Relaxed structures from a DFT study of interstitial Na at the threading screw (c-type) dislocation in AlN (P63mc)

They can include metastable forms and reference structures, such as a clean host or a free molecule. Learned potentials proposed many of the starting structures, and made any amorphous part.

The defect in the dipole's cell (Al336N336Na, charge -1), relaxed in r2SCAN:
673
Lattice="17.0646 -18.8737 2.4891 20.2065 18.8737 -2.4891 0 0 9.9566" pbc="T T T"
N 26.655 11.678 -1.407
N 17.387 11.681 -1.308
N 15.859 14.351 -1.27
N 20.476 11.689 -1.186
N 23.568 11.691 -1.221
N 18.941 14.4 -1.065
Al 14.23 9.913 -1.014
N 22.036 14.397 -1.025
Al 26.676 9.874 -0.866
Al 15.796 7.238 -0.817
Al 17.355 9.891 -0.751
Al 15.805 12.558 -0.798
N 20.491 17.1 -0.763
Al 25.108 7.193 -0.745
Al 23.566 9.885 -0.68
Al 25.134 12.573 -0.661
Al 17.334 4.514 -0.555
Al 18.896 7.194 -0.641
Al 22.005 7.187 -0.618
Al 20.46 9.884 -0.64
Al 18.917 12.581 -0.597
Al 22.025 12.579 -0.554
Al 20.439 4.499 -0.47
Al 23.553 4.488 -0.529
Al 17.371 15.268 -0.46
Al 20.483 15.271 -0.356
Al 18.876 1.815 -0.238
Al 21.977 1.806 -0.237
N 34.454 1.813 -0.223
N 4.926 4.511 -0.1
N 31.395 1.92 -0.027
Al 1.836 0.883 0.113
Al 4.923 0.885 0.105
N 7.987 4.629 0.101
Al 14.091 -0.915 0.197
Al 26.462 -0.948 0.201
Al 36.01 0.878 0.173
N 9.341 2.093 0.185
N 32.871 4.542 0.22
Al 7.958 0.932 0.26
Al 32.861 0.907 0.288
N 9.599 7.226 0.403
Al 15.751 -3.578 0.491
Al 25.042 -3.604 0.479
Al 6.466 3.604 0.488
N 11.157 9.916 0.544
N 11.067 -4.508 0.606
N 11.159 4.527 0.592
N 29.775 -4.483 0.677
Al 29.559 -1.502 0.697
Al 11.066 1.512 0.68
N 29.72 4.495 0.673
Al 12.657 -3.528 0.828
Al 7.982 6.365 0.81
N 12.708 7.228 0.764
Al 26.58 -6.352 0.874
Al 28.037 -3.811 0.883
Al 31.354 3.548 0.888
Al 9.454 3.791 0.889
N 28.187 7.192 0.88
N 14.26 9.923 0.889
N 12.867 1.982 1.038
N 26.638 9.876 1.034
N 7.992 -4.489 1.067
N 26.579 4.541 1.124
N 14.273 4.572 1.099
N 15.811 7.226 1.083
N 17.369 9.899 1.147
N 15.835 12.593 1.096
Al 11.132 -6.292 1.184
N 31.421 -1.875 1.161
N 9.578 -1.733 1.238
N 27.972 1.87 1.208
Al 11.118 6.327 1.17
N 25.068 7.203 1.151
N 23.544 9.898 1.219
N 25.107 12.593 1.241
Al 9.575 -9 1.324
Al 29.741 -6.262 1.283
N 17.33 4.484 1.344
Al 29.779 6.267 1.274
N 18.896 7.185 1.258
N 21.988 7.184 1.283
Al 12.673 9.024 1.322
N 20.458 9.89 1.26
N 18.932 12.596 1.301
N 22.018 12.597 1.345
N 4.925 -4.48 1.364
N 20.424 4.477 1.431
N 23.519 4.477 1.371
N 17.416 15.298 1.434
Al 9.575 -3.617 1.521
N 6.454 -1.776 1.543
Na 29.975 0.98 1.485
Al 28.226 8.973 1.471
Al 14.228 11.718 1.487
N 20.494 15.296 1.541
Al 8.026 -6.305 1.561
N 15.747 1.759 1.579
N 25.021 1.766 1.55
Al 28.161 3.633 1.58
Al 12.698 3.7 1.562
Al 26.647 6.317 1.644
Al 14.231 6.363 1.58
Al 15.785 9.023 1.631
Al 31.351 -3.604 1.678
N 3.384 -1.773 1.69
N 34.432 -1.76 1.692
N 18.848 1.776 1.662
N 21.944 1.773 1.662
Al 25.106 8.986 1.726
Al 26.665 11.645 1.677
Al 17.327 6.307 1.817
Al 18.898 8.988 1.81
Al 22.007 8.984 1.843
Al 17.36 11.684 1.769
Al 15.82 14.373 1.778
Al 6.488 -3.611 1.931
Al 15.759 3.617 1.916
Al 25.094 3.596 1.94
Al 20.439 6.292 1.913
Al 23.549 6.289 1.858
Al 20.467 11.678 1.891
Al 23.57 11.679 1.858
N 17.264 -0.924 1.983
N 20.36 -0.921 1.961
N 23.409 -0.934 1.968
N 26.339 -0.938 2.034
N 1.824 0.923 2.012
N 4.924 0.932 2.01
Al 18.934 14.367 2.016
Al 3.384 -3.604 2.098
N 14.067 -0.971 2.116
N 7.963 0.946 2.125
N 35.973 0.924 2.067
Al 18.868 3.607 2.071
Al 21.98 3.599 2.078
Al 22.037 14.37 2.054
N 18.841 -3.612 2.248
Al 7.902 -0.882 2.236
Al 10.679 -0.702 2.214
Al 26.608 0.895 2.162
N 32.747 0.944 2.232
Al 14.117 0.956 2.189
N 18.885 -14.374 2.343
N 21.943 -3.62 2.256
Al 32.786 -0.953 2.335
N 29.166 -0.914 2.296
Al 17.291 0.916 2.332
Al 23.502 0.905 2.322
Al 20.516 17.063 2.312
N 15.768 -14.371 2.438
N 20.409 -6.301 2.429
N 15.733 -3.616 2.386
N 25.047 -3.637 2.389
Al 1.833 -0.91 2.402
Al 4.92 -0.91 2.354
Al 35.992 -0.913 2.414
Al 20.399 0.912 2.354
N 10.985 1.015 2.446
N 6.484 3.628 2.394
N 17.321 -11.688 2.52
N 20.428 -11.679 2.488
N 18.867 -8.992 2.519
N 21.971 -8.982 2.549
N 17.305 -6.3 2.488
N 23.52 -6.314 2.519
N 23.522 -11.643 2.606
N 15.765 -9.001 2.634
N 14.212 -11.669 2.698
N 25.089 -8.998 2.729
N 14.201 -6.341 2.691
N 28.116 -3.757 2.738
N 12.63 -3.68 2.732
Al 15.715 -1.765 2.723
Al 18.825 -1.781 2.654
Al 21.898 -1.787 2.658
Al 24.908 -1.791 2.748
Al 3.373 1.784 2.691
N 9.557 3.712 2.748
N 8.028 6.34 2.71
N 26.62 -6.346 2.774
Al 27.793 -1.92 2.797
Al 6.451 1.792 2.785
Al 34.392 1.754 2.818
N 31.272 3.632 2.812
Al 17.334 -15.295 2.892
Al 20.435 -15.293 2.867
N 12.643 -8.995 2.889
Al 20.396 -4.484 2.9
Al 18.88 -12.598 3.04
N 11.081 -11.679 2.998
Al 17.306 -4.481 2.961
Al 23.488 -4.495 2.973
Al 4.916 4.49 2.976
Al 14.23 -15.298 3.055
Al 15.779 -12.599 3.143
Al 21.973 -12.584 3.085
Al 17.329 -9.902 3.147
Al 20.42 -9.889 3.108
Al 18.866 -7.188 3.067
Al 21.956 -7.181 3.089
N 11.086 -6.307 3.085
Al 9.499 1.867 3.05
N 11.159 6.3 3.07
Al 23.506 -9.868 3.222
N 9.537 -8.993 3.222
Al 15.782 -7.208 3.194
N 29.789 -6.235 3.186
Al 14.232 -4.542 3.176
Al 7.981 4.538 3.233
N 29.736 6.292 3.179
N 12.708 8.999 3.222
Al 14.231 -9.893 3.33
Al 25.047 -7.202 3.269
Al 26.556 -4.545 3.256
Al 12.718 -1.96 3.323
Al 32.88 4.504 3.259
Al 12.681 -12.577 3.386
N 9.434 -3.724 3.389
Al 31.322 1.903 3.443
N 28.195 8.982 3.371
N 14.265 11.709 3.386
Al 26.634 -9.855 3.472
Al 12.678 -7.21 3.481
N 7.966 -6.331 3.461
N 12.663 3.539 3.458
N 28.078 3.712 3.461
N 14.244 6.291 3.474
N 26.606 6.33 3.544
Al 9.566 7.217 3.474
N 15.805 8.996 3.53
Al 11.123 -9.905 3.627
Al 28.189 -7.153 3.577
N 31.408 -3.509 3.587
N 25.085 8.993 3.625
Al 11.124 9.923 3.621
N 26.648 11.664 3.577
Al 11.103 -4.523 3.673
Al 11.074 4.52 3.69
Al 29.742 4.495 3.743
N 17.34 6.28 3.716
N 18.912 8.975 3.709
N 22.004 8.981 3.744
N 17.392 11.673 3.665
N 15.893 14.36 3.668
Al 9.572 -7.218 3.845
Al 29.739 -4.417 3.758
N 6.449 -3.575 3.841
N 10.967 -1.357 3.81
N 15.773 3.573 3.806
N 20.439 6.275 3.813
N 23.53 6.277 3.761
N 20.479 11.683 3.792
N 23.567 11.694 3.758
N 29.6 1.241 3.904
N 25.057 3.578 3.85
Al 12.661 7.217 3.853
N 18.962 14.382 3.916
N 3.37 -3.575 3.997
Al 29.47 -0.607 4.026
N 18.869 3.58 3.97
N 21.965 3.575 3.978
Al 28.218 7.188 3.952
Al 14.223 9.914 3.966
N 22.048 14.395 3.954
N 7.924 -0.86 4.082
N 14.105 0.872 4.103
N 26.525 0.852 4.051
Al 26.669 9.867 4.116
Al 7.983 -4.599 4.185
Al 9.299 -2.057 4.211
N 17.284 0.882 4.224
N 23.482 0.872 4.224
Al 27.966 1.988 4.201
Al 14.189 4.504 4.153
Al 26.607 4.57 4.224
Al 15.771 7.208 4.16
Al 25.09 7.21 4.236
Al 17.349 9.881 4.224
Al 15.818 12.561 4.163
N 20.549 17.095 4.212
N 1.85 -0.876 4.298
N 4.915 -0.873 4.252
N 36.059 -0.869 4.302
N 33.012 -0.841 4.266
N 20.394 0.882 4.253
Al 12.433 1.774 4.257
Al 18.884 7.189 4.335
Al 20.456 9.881 4.338
Al 23.56 9.89 4.299
Al 25.134 12.576 4.318
Al 4.926 -4.508 4.443
Al 17.302 4.503 4.42
Al 23.533 4.496 4.449
Al 21.994 7.189 4.361
Al 18.922 12.569 4.383
Al 22.027 12.578 4.425
Al 20.423 4.498 4.507
Al 17.404 15.256 4.514
N 15.782 -1.823 4.618
N 18.854 -1.812 4.552
N 21.942 -1.817 4.558
N 25.026 -1.824 4.649
N 3.411 1.815 4.59
Al 15.688 1.813 4.598
Al 25.055 1.799 4.639
Al 20.5 15.268 4.619
Al 6.459 -1.808 4.682
N 28.107 -1.815 4.704
Al 31.498 -1.788 4.694
Al 34.514 -1.813 4.734
N 6.542 1.816 4.686
Al 18.84 1.813 4.732
Al 21.956 1.808 4.739
N 34.504 1.837 4.711
N 17.325 -15.264 4.791
N 20.439 -15.261 4.768
N 20.41 -4.505 4.799
Al 3.389 -1.811 4.776
N 18.88 -12.58 4.94
N 17.31 -4.51 4.86
N 23.526 -4.512 4.874
N 9.72 1.868 4.909
N 4.952 4.503 4.878
N 14.199 -15.269 4.951
N 15.764 -12.582 5.042
N 21.99 -12.567 4.986
N 17.325 -9.901 5.046
N 20.43 -9.885 5.008
N 18.869 -7.199 4.966
N 21.977 -7.191 4.99
Al 20.401 -0.88 5.044
N 23.538 -9.869 5.121
N 15.779 -7.233 5.092
N 14.256 -4.621 5.071
N 26.658 -4.501 5.145
Al 17.321 -0.877 5.057
Al 23.484 -0.875 5.069
Al 26.597 -0.888 5.104
Al 1.856 0.886 5.089
Al 4.962 0.884 5.093
Al 36.043 0.887 5.134
N 8.066 4.527 5.123
Al 17.33 -17.094 5.204
N 14.208 -9.887 5.228
N 25.096 -7.194 5.166
N 12.908 -2.081 5.156
Al 14.291 -0.919 5.226
Al 8.15 0.927 5.189
N 31.599 2.07 5.246
N 32.922 4.615 5.154
N 12.65 -12.555 5.277
Al 18.866 -3.578 5.328
Al 21.961 -3.582 5.332
Al 33.014 0.925 5.331
Al 18.882 -14.396 5.421
N 26.67 -9.866 5.371
N 12.648 -7.215 5.383
N 9.611 7.212 5.371
Al 15.773 -14.405 5.516
N 11.092 -9.897 5.528
N 28.237 -7.168 5.475
Al 20.418 -6.279 5.509
Al 15.776 -3.595 5.451
Al 25.057 -3.579 5.475
Al 6.49 3.587 5.483
N 11.155 9.903 5.521
Al 17.331 -11.703 5.598
Al 20.426 -11.688 5.567
Al 18.876 -8.989 5.596
Al 21.969 -8.975 5.631
Al 17.328 -6.289 5.562
Al 23.519 -6.279 5.604
N 11.09 -4.515 5.571
N 11.179 4.521 5.583
N 29.73 4.492 5.646
Al 23.514 -11.662 5.695
Al 15.791 -9.01 5.714
N 9.542 -7.21 5.745
N 29.822 -4.422 5.661
Al 11.187 -1.494 5.658
N 12.704 7.212 5.749
Al 14.232 -11.689 5.771
Al 25.076 -8.974 5.809
Al 14.262 -6.355 5.785
Al 26.629 -6.273 5.844
Al 28.165 -3.467 5.797
Al 29.853 1.488 5.762
Al 9.587 3.543 5.809
Al 8.022 6.308 5.781
Al 12.794 -3.778 5.862
Al 31.45 3.766 5.938
N 28.187 7.2 5.854
N 14.26 9.904 5.865
Al 12.677 -9.007 5.968
N 9.387 -1.967 6.022
N 14.26 4.502 6.035
N 26.649 9.896 6.016
Al 11.123 -11.696 6.082
N 7.981 -4.557 6.088
N 28.002 1.929 6.061
N 26.588 4.548 6.126
N 15.805 7.203 6.056
N 25.072 7.21 6.135
N 17.376 9.875 6.122
N 15.864 12.537 6.061
Al 11.131 -6.313 6.15
N 12.674 1.75 6.202
Al 11.115 6.305 6.16
N 18.899 7.179 6.235
N 20.462 9.887 6.239
N 23.549 9.902 6.199
N 25.118 12.604 6.217
Al 9.577 -9.005 6.3
Al 29.733 -6.225 6.25
N 4.928 -4.475 6.342
N 17.331 4.486 6.323
Al 29.775 6.282 6.253
N 21.992 7.182 6.262
Al 12.673 9.011 6.299
N 18.936 12.587 6.284
N 22.024 12.599 6.325
N 20.431 4.475 6.408
N 23.528 4.47 6.351
N 17.411 15.283 6.419
Al 9.556 -3.685 6.546
N 25.079 1.739 6.544
N 15.798 1.786 6.502
Al 12.676 3.632 6.49
Al 14.225 6.317 6.533
Al 28.231 8.983 6.45
Al 14.236 11.696 6.453
N 20.501 15.295 6.517
Al 8.021 -6.348 6.564
N 31.668 -1.83 6.576
N 34.602 -1.793 6.631
N 6.51 -1.747 6.578
N 18.871 1.777 6.633
N 21.971 1.768 6.641
Al 28.16 3.652 6.577
Al 26.651 6.329 6.631
Al 15.785 9.004 6.603
Al 31.396 -3.669 6.69
N 3.416 -1.771 6.676
Al 25.113 8.997 6.706
Al 17.375 11.653 6.749
Al 26.688 11.678 6.655
Al 17.329 6.305 6.795
Al 23.554 6.287 6.837
Al 18.905 8.979 6.789
Al 22.012 8.984 6.822
Al 23.581 11.685 6.836
Al 15.868 14.278 6.79
Al 6.497 -3.606 6.911
N 20.411 -0.921 6.942
Al 15.766 3.621 6.893
Al 25.102 3.587 6.919
Al 20.444 6.29 6.892
Al 20.475 11.676 6.871
N 26.732 -1.011 7.04
N 17.319 -0.923 6.961
N 23.52 -0.933 6.96
N 1.864 0.924 6.99
N 4.974 0.933 6.988
N 36.05 0.927 7.041
Al 18.875 3.607 7.046
Al 18.941 14.365 6.992
Al 22.046 14.373 7.031
N 17.374 -17.055 7.101
Al 3.394 -3.602 7.08
N 14.286 -0.931 7.089
Al 26.711 0.911 7.139
N 8.176 0.983 7.109
Al 21.987 3.596 7.058
N 18.863 -3.611 7.228
N 21.969 -3.619 7.23
Al 8.14 -0.944 7.183
Al 30.375 -0.709 7.222
Al 11.564 0.731 7.181
Al 14.347 0.897 7.199
N 33.022 0.922 7.192
N 18.899 -14.373 7.321
Al 4.967 -0.907 7.337
Al 17.332 0.918 7.305
Al 20.423 0.913 7.332
Al 23.536 0.907 7.309
Al 20.52 17.059 7.297
N 15.786 -14.362 7.415
N 20.42 -6.301 7.408
N 15.759 -3.618 7.357
N 25.082 -3.634 7.366
N 11.27 -0.986 7.416
Al 1.873 -0.909 7.383
Al 33.153 -0.902 7.364
Al 36.086 -0.911 7.399
N 6.507 3.624 7.379
N 17.331 -11.684 7.498
N 20.441 -11.682 7.467
N 18.875 -8.992 7.497
N 21.982 -8.988 7.529
N 17.316 -6.302 7.463
N 23.532 -6.306 7.501
N 29.992 0.992 7.493
N 23.548 -11.672 7.59
N 15.773 -8.993 7.613
Al 18.866 -1.78 7.635
Al 21.962 -1.786 7.632
N 14.229 -11.646 7.67
N 25.098 -8.997 7.704
N 14.218 -6.326 7.686
N 26.648 -6.334 7.73
N 12.689 -3.694 7.72
N 28.212 -3.668 7.712
Al 15.793 -1.782 7.745
Al 25.087 -1.78 7.687
Al 3.408 1.786 7.666
Al 6.527 1.774 7.72
N 9.615 3.694 7.715
N 8.04 6.348 7.673
Al 20.451 -15.293 7.844
Al 34.512 1.79 7.833
N 31.344 3.72 7.79
Al 17.348 -15.291 7.869
N 12.646 -8.987 7.868
Al 17.324 -4.485 7.935
Al 20.415 -4.481 7.878
Al 14.247 -15.278 8.019
Al 18.888 -12.596 8.018
N 11.088 -11.672 7.986
Al 18.875 -7.188 8.044
Al 23.514 -4.481 7.957
Al 12.748 -1.848 8.017
Al 4.929 4.483 7.957
Al 15.788 -12.589 8.117
Al 21.986 -12.591 8.066
Al 17.336 -9.898 8.126
Al 20.427 -9.89 8.086
Al 21.968 -7.182 8.067
N 11.09 -6.281 8.051
Al 31.45 1.865 8.106
N 11.163 6.319 8.061
Al 23.522 -9.882 8.197
N 9.54 -8.976 8.201
Al 15.794 -7.202 8.181
Al 25.067 -7.194 8.234
N 29.779 -6.278 8.155
Al 14.263 -4.524 8.204
Al 26.609 -4.52 8.174
Al 8.011 4.551 8.162
N 29.734 6.276 8.152
N 12.712 9.006 8.199
Al 14.24 -9.877 8.31
Al 28.141 -1.935 8.284
Al 9.525 1.974 8.307
Al 32.923 4.524 8.288
N 28.198 8.976 8.349
Al 12.712 -12.534 8.37
Al 26.634 -9.87 8.448
N 9.588 -3.519 8.444
N 12.816 3.739 8.36
N 14.285 6.345 8.434
N 14.269 11.698 8.357
Al 12.681 -7.199 8.455
N 8.006 -6.273 8.459
N 31.459 -3.766 8.541
N 28.164 3.56 8.476
N 26.633 6.291 8.525
Al 9.568 7.217 8.458
N 15.818 9.011 8.505
Al 11.124 -9.893 8.609
Al 28.184 -7.171 8.558
Al 11.145 4.534 8.649
N 25.096 8.985 8.603
Al 11.122 9.909 8.601
Al 11.176 -4.503 8.67
Al 29.763 -4.49 8.741
Al 29.798 4.474 8.738
N 17.353 6.289 8.698
N 23.542 6.27 8.737
N 18.916 8.98 8.69
N 22.008 8.98 8.722
Al 9.589 -7.198 8.836
N 6.479 -3.56 8.801
N 29.894 -1.394 8.803
N 11.28 1.379 8.784
N 15.804 3.586 8.803
N 25.079 3.556 8.818
N 20.448 6.276 8.792
Al 12.678 7.229 8.819
N 18.889 3.58 8.945
Al 28.228 7.18 8.938
N 3.386 -3.574 8.978
N 26.613 0.802 9.042
N 14.325 0.875 9.047
N 21.981 3.573 8.956
Al 8.065 -4.489 9.142
N 8.15 -0.859 9.098
N 4.969 -0.873 9.229
N 33.028 -0.873 9.204
N 17.34 0.882 9.204
N 20.416 0.881 9.23
N 23.508 0.868 9.203
Al 12.951 2.071 9.182
Al 26.65 4.512 9.199
Al 14.272 4.611 9.152
Al 31.585 -2.025 9.285
Al 9.826 -1.759 9.253
N 1.861 -0.88 9.281
N 36.051 -0.883 9.298
Al 4.955 -4.496 9.418
Al 28.1 1.867 9.356
N 18.823 -1.811 9.533
N 21.915 -1.824 9.524
N 24.97 -1.857 9.567
Al 6.568 -1.801 9.596
N 15.697 -1.807 9.646
N 3.382 1.814 9.565
N 6.461 1.832 9.616
Al 15.796 1.818 9.64
Al 25.098 1.788 9.615
N 20.455 -15.259 9.744
Al 3.419 -1.809 9.747
N 17.345 -15.258 9.771
N 17.283 -4.501 9.838
N 20.395 -4.504 9.777
Al 34.498 -1.82 9.757
N 14.232 -15.248 9.926
N 18.884 -12.575 9.918
N 18.857 -7.194 9.945
N 23.5 -4.521 9.856
N 12.516 -1.854 9.876
N 15.772 -12.568 10.018
N 21.993 -12.574 9.965
N 17.319 -9.888 10.026
N 20.425 -9.885 9.986
N 21.964 -7.195 9.966
Al 17.28 -0.875 10.045
Al 20.381 -0.883 10.019
Al 23.456 -0.893 10.026
N 23.529 -9.881 10.093
N 15.754 -7.2 10.077
N 25.066 -7.236 10.133
N 26.563 -4.643 10.069
N 14.174 -4.517 10.094
N 27.847 -2.123 10.095
Al 17.377 -17.086 10.185
N 14.208 -9.874 10.208
N 12.671 -12.542 10.267
Al 18.848 -3.577 10.305
Al 21.945 -3.583 10.311
Al 18.896 -14.391 10.4
N 26.665 -9.872 10.351
N 12.633 -7.203 10.352
Al 15.796 -14.387 10.492
Al 20.43 -11.688 10.545
N 11.09 -9.894 10.506
N 28.222 -7.187 10.465
Al 17.317 -6.279 10.545
Al 20.409 -6.279 10.486
Al 17.336 -11.692 10.577
Al 18.873 -8.985 10.575
Al 21.965 -8.978 10.605
Al 23.507 -6.29 10.574
Al 23.517 -11.668 10.664
Al 15.783 -8.988 10.694
N 9.545 -7.2 10.732
Al 14.244 -11.673 10.758
Al 25.061 -8.998 10.785
Al 14.22 -6.298 10.757
Al 12.674 -8.995 10.945
Al 11.123 -11.696 11.056
N 17.348 -17.062 12.085
